Simulation summary

La2MgIr4Sn3 [P-4m2] by r²SCAN → closest Ir–Sn contact distance 2.62 Å, closest Mg–Ir contact distance 2.69 Å, closest La–Ir contact distance 3.34 Å
BaRu$_{2}$O$_{8}$ [C2/m] by r²SCAN → closest Ru–O contact distance 1.72 Å, closest Ba–O contact distance 2.74 Å
Hf2Rh3Sn2 [R3m] by r²SCAN → closest Hf–Rh contact distance 2.71 Å, closest Rh–Sn contact distance 2.72 Å
Ni$_{14}$GaAs [P4/mmm] by r²SCAN → Ni–Ni nearest-neighbor distance 2.45 Å, closest Ni–As contact distance 2.49 Å, closest Ni–Ga contact distance 2.49 Å
RaGdAgS3 [C2/m] by r2SCAN+rVV10 → closest Ag–S contact distance 2.61 Å, closest Gd–S contact distance 2.77 Å, closest Ra–S contact distance 3.13 Å
Rb$_{2}$Li$_{2}$HfTe$_{4}$ [C222] by r2SCAN+rVV10 → closest Hf–Te contact distance 2.71 Å, closest Li–Te contact distance 2.79 Å, closest Rb–Te contact distance 3.85 Å
RbMgVBr$_{6}$ [C2] by r2SCAN+U+rVV10 → closest V–Br contact distance 2.54 Å, closest Mg–Br contact distance 2.65 Å, closest Rb–Br contact distance 3.37 Å
Nd6N3S4Cl [Pnma] by r²SCAN → closest Nd–N contact distance 2.19 Å, closest Nd–S contact distance 2.73 Å, closest Nd–Cl contact distance 3.01 Å